compound & symmetry & case & theory & remark & work function [eV] \\
\hline
(10-10) hexagonal ZnTi3N surface & P63/mmc & 14.7 Å thick layer & GGA-PBEsol & - & 4.34 \\
BaPtGa & P4/nmm & (100) surface, 11.6 Å film & rev-vdW-DF2 & - & 2.99 \\
(010) triclinic Cu4Pt7 surface & P-1 & 9.2 Å thick layer & rMS-RPBEl & - & 4.95 \\
(110) tetragonal ZnYMgCa surface & P4mm & 12.6 Å thick layer & HSE12s & - & 3.16 \\
Pd4Au3In2 & C2/m & (001) surface, 8.3 Å film & MVS & - & 4.50 \\
B19 MoRh & Pmma & (001) surface, 19.1 Å film & optB88-vdW & - & 5.20 \\
(110) monoclinic Al2Cu4Sr3 surface & C2/m & 12.0 Å thick layer & r²SCAN & - & 2.80 \\
(110) orthorhombic Ta2CN surface & Cmc21 & 4.1 Å thick layer & r²SCAN+rVV10 & - & 3.16 \\
(100) tetragonal GaTi3N surface & P4/mbm & 14.1 Å thick layer & r²SCAN+SOC & - & 2.65 \\
AuBaGe & - & (11-20)-oriented film, film thickness ~9 Å, plane indexed on the ordered lattice & r²SCAN & - & 3.18 \\
(110) tetragonal LaMg4Ca3 surface & P4/mmm & 11.1 Å thick layer & r²SCAN+SOC & - & 3.07 \\
(110) tetragonal Cu4Ag surface & I4/mmm & 3.8 Å thick layer & GAM & - & 4.43 \\
(11-20) rhombohedral CuCo3 surface & R-3m & 4.9 Å thick layer & HSE & doubtful: the cells may be in different spin or electronic states, so their differences needn't come from the stated change & 4.40 \\
Ti2CF2 & - & 2D sheet & HSE & - & 4.57 \\
MnCoS2 & P-4m2 & sheet, 2 layers & TM & - & 4.89 \\
(10-10) trigonal Ag3Rh2Mg4 surface & P-3m1 & 7.7 Å thick layer & GGA-PBEsol & - & 3.97 \\